DFT results

Task: estimate the r2SCAN result for an In atom (bonded to 5 O; 3.85 Å from the defect) at interstitial H (charge +1; as a hydroxyl; nearest metals In at 2.4 Å, In at 2.5 Å, Ga at 2.6 Å, In at 2.8 Å and In at 3.0 Å) in amorphous phase of In-Ga-Zn-O with 2:1:1 cation stoichiometry (remark: such values missed their lab check, which had only other elements; a learned potential made the glass).
Answer: ¹¹⁵In nuclear quadrupole coupling constant (C_Q) 264 MHz and quadrupolar asymmetry parameter η_Q 0.60

Q: What does ωB97M-V//ωB97X-D3(BJ) give for an intermediate of the gas-phase oxidative addition Rh(EtCp) + H2 → RhH2(EtCp) (triplet, with both the old and the new bonds) (remark: not checked against measurements)?
A: The ΔH(298 K) relative to separated reactants is -70.2 kJ/mol.

Task: estimate the r2SCAN on HSE06 geometries result for F on O's site next to a vacancy of Si in Si2N2O [Cmc21] (charge -2, spin 1/2, about C1 symmetry, nucleus: N with 2 Si at 1.62 to 1.63 Å, 3.0 Å from the atom with the most spin).
Answer: ¹⁴N nuclear quadrupole coupling constant -1.13 MHz and net unpaired spin inside the atomic Voronoi polyhedron 0.090 electrons

Task: estimate the RPBE//rev-vdW-DF2 result for the reaction Ti(CH3CH(CH3)O)4(g) + 9/4 [Al(CH3)2Cl]2(g) → Al3Ti(s) + 3/2 AlCl3(g) + 4 CH3C(CH3)O(g) + 3 CH3CCH(g) + 19/2 H2(g) (remark: this method missed its lab check, putting depositions too far uphill).
Answer: electronic energy of reaction 15.94 eV, Gibbs reaction energy at 200 °C, all gases at 1 bar each 4.53 eV, Gibbs reaction energy at 300 °C, all gases at 1 bar each 2.60 eV and Gibbs reaction energy at 400 °C, all gases at 1 bar each 0.67 eV

Task: estimate the r2SCAN+rVV10//rev-vdW-DF2 result for Cl adatom on Ru(0001) (remark: the same calculation in rev-vdW-DF2 missed its lab check).
Answer: E_ads (negative if bound) -4.20 eV and ΔE_form (ref. HCl(g) and H₂(g)) -1.93 eV

Q: What does r2SCAN+rVV10 give for a surface Hf atom (bonded to 6 O, and to O of the adsorbate; 1.2 Å below the adsorbate-free surface's top heavy atom) beside reacted H2O (split into OH (on Hf) and H (on O)) on clean monoclinic HfO₂(-111) surface (coverage 0.76 per nm²) (remark: other products may be lower)?
A: The min. Hf-O bond distance is 2.09 Å, the longest Hf–O bond is 2.32 Å and the surface–adsorbate Hf–O bond length is 2.03 Å.

Q: What does DD-PBE0 give for self-trapped holes (a peroxide at charge +2) in amorphous In-Ga oxide (In:Ga = 3:1) (on atoms within a few Å of an O site at the top of the valence band, originally bonded to Ga at 1.90 Å, In at 2.13 Å, In at 2.18 Å, Fermi level at the conduction band minimum, against the perfect film) (remark: a learned potential made the glass; not checked against measurements, and a related check on crystals missed; a single hole may be bound too weakly; one site in one model)?
A: The formation energy in charge state +1 is 1.77 eV.

Q: What does rev-vdW-DF2 give for CCHCHCO adsorbed on the Ni(111) surface?
A: The net atoms-in-molecules (AIM) charge of the adsorbate is -0.84 e, the ΔΦ_ads at an area of 0.85 nm² per adsorbate is -0.54 eV and the largest harmonic frequency of the adsorbed species is 3057 cm⁻¹.

Task: estimate the PBEsol (partly with r2SCAN force constants) + T-matrix and Boltzmann transport result for C on Ga's site in zinc-blende GaAs [F-43m] (charge +1, no free-carrier scattering, 1e20 defects/cm³) (remark: the same calculation in r2SCAN missed its lab check on dopants that give free carriers; the defect's scattering is probably a little low).
Answer: reduction in lattice thermal conductivity at 300 K 28 % and additional thermal resistivity at 300 K 11 m K/kW

Q: What does ωB97M-V//ωB97X-D3(BJ) give for gaseous RhCp2 (name: bis(cyclopentadienyl)rhodium)?
A: The Rh-centred 4d character of the orbital holding the additional electron in the structurally relaxed anion is 53 %, the C-centred 2p character of the orbital holding the additional electron in the structurally relaxed anion is 46 % and the root-mean-square orbital radius r_rms of the excess electron (relaxed anion) is 2.1 Å.

Q: What does r2SCAN+rVV10 give for a slab model of the orthorhombic Pca21 Hf₀.₅Zr₀.₅O₂ (111) surface (free-standing, 5 cation layers) (polar axis c, Hf and Zr in alternate planes, with 4 × (O replaced by NH) on each face per 45 Å² cell) (remark: not checked against measurements)?
A: The avg. bond length (cation layer no. 1 from the +P surface) is 2.147 Å, the avg. bond length (cation layer no. 2 from the +P surface) is 2.134 Å, the avg. bond length (cation layer no. 3 from the +P surface) is 2.131 Å, the avg. bond length (cation layer no. 4 from the +P surface) is 2.135 Å and the avg. bond length (cation layer no. 5 from the +P surface) is 2.161 Å.

Q: What does ωB97M-V//ωB97X-D3(BJ) give for the gas-phase dissociation SiF3(OPh)⁻ → SiF2(OPh) + F⁻ (remark: not checked against measurements; the ion is at best metastable)?
A: The E_diss at 0 K is 3.34 eV.

Q: What does ωB97M-V//ωB97X-D3(BJ) give for the gas-phase dissociative ionization e⁻ + AlBr3(NCMe) → AlBr3 + MeCN⁺ + 2 e⁻ (NCMe: acetonitrile) (remark: not checked against measurements)?
A: The thermodynamic threshold energy at 0 K is 13.04 eV.

Q: What does HSE06 + Boltzmann transport with a constant mean free path give for Cu3Au-type LiAu₃ (r2SCAN structure) (remark: not checked against measurements)?
A: The Δρ_⊥/ρ_0 (orbital, averaged over three axes, Bλ = 100 T·nm) is 2.8 %, the Δρ_⊥/ρ_0 (orbital, averaged over three axes, Bλ = 1000 T·nm) is 54 %, the three-axis-averaged longitudinal orbital magnetoresistance at Bλ = 100 T·nm is 0.57 % and the three-axis-averaged longitudinal orbital magnetoresistance at Bλ = 1000 T·nm is 13 %.

Task: estimate the transition-state theory on ωB97M-V//r2SCAN+rVV10 result for the reaction O-[C4H12NSi]* + HfI4 → O-HfI3* + [C4H12NSi]I at a full inhibitor layer of bis(dimethylamino)dimethylsilane (bound by SiMe2(NMe2)2 + H* → SiC4H12N* + C2H7N; 2.1 per nm²) on amorphous SiO₂ surface bearing 4.1 OH groups per nm² (1.45 nm² cell, gas at 10 Pa) (remark: not checked against measurements; one patch of a glass that a learned potential made; the slab has a lower form; with estimated vibrations).
Answer: log10 of the site-normalised net rate (s⁻¹) at 150 °C, parallel reactions not considered -10.2, log10 of the site-normalised net rate (s⁻¹) at 250 °C, parallel reactions not considered -8.5 and log10 of the site-normalised net rate (s⁻¹) at 350 °C, parallel reactions not considered -7.4

Task: estimate the PBEsol result for t-phase HfO₂ (space group P42/nmc) with 12.5 cation% La and 12.5 cation% Ta (stress-free, one quasi-random Hf24La4Ta4O64 cell) (remark: not checked against measurements; the tetragonal cell is distorted, and is tetragonal only on average).
Answer: shortest pseudocubic lattice parameter 5.120 Å, intermediate pseudocubic lattice constant 5.135 Å and largest of the three pseudocubic cell lengths 5.246 Å

Task: estimate the ωB97M-V//ωB97X-D3(BJ) result for cleavage of free W(C₂H₄)(CO)₄⁺ into W(CO)₄ and C₂H₄ with the charge remaining on W(CO)₄ (remark: not checked against measurements; far from the other functionals).
Answer: E_diss at 0 K 2.06 eV

Q: What does rev-vdW-DF2 give for SiIOC(CH₃)(CHC(CH₃)(O))/PtSi(011) (Si-terminated, cell axes b < a < c)?
A: The d(O_ads–Si_surf), shortest is 1.67 Å, the d(C_ads–Si_surf), shortest is 1.97 Å, the minimum Si-Si bond length between adsorbate and surface is 2.32 Å, the d(Si_ads–Pt_surf), shortest is 2.42 Å, the largest C-C bond length inside the adsorbate is 1.52 Å and the longest carbon-oxygen bond length in the adsorbate is 1.46 Å.

Task: estimate the r2SCAN+rVV10 result for Hf₀.₅Zr₀.₅O₂ in space group Pca2₁ (No. 29) ((001) film at +2% biaxial strain, one quasi-random Hf16Zr16O64 cell) (remark: not checked against measurements).
Answer: a lattice parameter 5.355 Å, lattice constant b 5.141 Å and lattice parameter c 5.006 Å

Task: estimate the r2SCAN+rVV10 result for the reaction N-Hf(NH2)(NMe2)2* + NH3 → N-Hf(NH2)2(NMe2)* + HNMe2 (co-reactant's ligand exchange; following N-H* + Hf(NMe2)4 → N-Hf(NMe2)3* + HNMe2 and then N-Hf(NMe2)3* + NH3 → N-Hf(NH2)(NMe2)2* + HNMe2; the grafted Hf is bonded to one NH and one NH2 of the surface) on β-Si₃N₄(0001) substrate with reactive-site densities of 6.0 NH₂/nm² and 6.0 NH/nm² (1.50 nm² cell).
Answer: d(H–N) at the TS (bond formed) 1.29 Å, d(Hf–N) at the TS (bond formed) 2.30 Å, transition-state interatomic distance of the N–H bond broken in the reaction 1.32 Å, transition-state interatomic distance of the Hf–N bond broken in the reaction 2.24 Å and lower bound on ν_imag at the transition state 1189 cm⁻¹

Q: What does r2SCAN+rVV10 give for the reaction InCl(g) → InCl* (adsorption of a growth species) on bare AlAs(110) (1.36 nm² cell) (remark: charges from the smooth valence density)?
A: The Bader charge of the adsorbed In atom is 0.55 e and the Bader charge of the adsorbed Cl atom is -0.79 e.

Task: estimate the r2SCAN result for wz-Al₀.₆₇Sc₀.₃₃N with a cation-site Lu concentration of 12.5% (stress-free, one quasi-random Al26Sc16Lu6N48 cell) (remark: not checked against measurements).
Answer: a lattice parameter 3.357 Å and lattice parameter c 4.999 Å

Q: What does PBEsol give for WCoB [Pnma] (r2SCAN structure, axes b < a < c)?
A: The ballistic conductance per unit area across the (001) plane is 0.158 ×10¹⁵ S/m², the ballistic conductance per unit area across the (100) plane is 0.169 ×10¹⁵ S/m², the ballistic conductance per unit area across the (010) plane is 0.237 ×10¹⁵ S/m², the ballistic conductance per unit area across the (110) plane is 0.222 ×10¹⁵ S/m², the ballistic conductance per unit area across the (101) plane is 0.170 ×10¹⁵ S/m² and the ballistic conductance per unit area across the (011) plane is 0.231 ×10¹⁵ S/m².

Q: What does B3LYP-D4/C-PCM give for the third transition state in the aqueous cleavage of the Si-O bond of SiF3-OGe(OH)3 (a cluster model of SiGe's oxide) by water (helped by H3PO4) (3 further explicit waters, etchant at 1 mol/L, associative path; at this point: Si-O breaks and H transfer)?
A: The silicon–oxygen separation along the bond to the leaving group is 1.639 Å and the absolute value of the imaginary frequency is 53 cm⁻¹.

Task: estimate the r2SCAN+rVV10 with PBEsol's Born charges and ε∞ result for the perovskite compound NaTaO₃ ((001) film at -1% biaxial strain, space group Pnma, pseudocubic axes a ≤ b, single domain at 0 K and fixed strain) (remark: this method missed its lab check; the soft mode is very sensitive to the pseudopotentials).
Answer: lowest principal static k-value 83.9, middle principal value of the diagonalised static permittivity tensor 89.4 and largest principal component of the total (electronic + ionic) static dielectric tensor 185

Q: What does CCSD(T) with measured sublimation enthalpies give for the reaction RhCp(CO)2(g) + 17/6 H2(g) → Rh(s) + 2/3 CpH(g) + 2 CO(g) + 5/3 CH4(g)?
A: The enthalpy change of the reaction at 298 K is -1.05 eV.

Task: estimate the HSE06 on r2SCAN geometries result for an O atom (bonded to 2 Ga and 1 Zn; 2.48 Å from the defect) at an O vacancy (charge +2; the missing O was bonded to 3 Ga; nearest metals Ga at 2.0 Å, Ga at 2.1 Å, Ga at 2.2 Å, Zn at 2.7 Å and Zn at 3.1 Å) in amorphous phase of In-Ga-Zn-O with 1:2:1 cation stoichiometry (remark: such values missed their lab check; a learned potential made the glass).
Answer: C_Q(¹⁷O) 5.09 MHz

Q: What does RPBE ΔSCF on r2SCAN+rVV10 geometries give for a C atom (bonded to 3 H and C) of gaseous propene (isolated molecule)?
A: The E_B(C 1s) (E_vac = 0, calibrated to one experimental line) is 290.84 eV and the ΔE_B(C 1s) relative to C bound to 4 H in CH₄(g) is 0.00 eV.

Task: estimate the r2SCAN+rVV10 result for Zr adatom on free-standing monolayer 2H-MoS₂ (remark: the same atoms are lower as another defect; not checked against measurements).
Answer: binding energy of the free neutral atom to the sheet (positive if bound) 2.98 eV

Q: What does ωB97M-V//r2SCAN+rVV10 give for the reaction In* + 3 F* + 2 SiI4(g) → In vacancy + InFI2(g) + 2 SiFI3(g) at a top In atom (originally bonded to 6 F) on (01-12)-oriented InF₃ surface (1.17 nm² cell) (remark: r2SCAN+rVV10 missed its lab check on which materials etch)?
A: The overall reaction energy per atom removed is 1.72 eV.

Q: What does r2SCAN+rVV10 give for cubic rocksalt (B1) Al₀.₇₅Sc₀.₂₅N with 8.33% indium substitution on the cation sublattice (stress-free, one quasi-random Al32Sc12In4N48 cell) (remark: this method missed its lab check)?
A: The ΔE vs. wurtzite (B4) is 214.6 meV per formula unit.

Q: What does rev-vdW-DF2//r2SCAN+rVV10 give for the etch reaction ScF3(s) + 3 H(Me2amd)(g) → Sc(Me2amd)3(g) + 3 HF(g) (Me2amd = N,N'-dimethylacetamidinate) of bulk crystalline ScF₃ [Pm-3m] (remark: only r2SCAN+rVV10 has a lab check's verdict)?
A: The overall reaction energy per atom removed is 4.44 eV.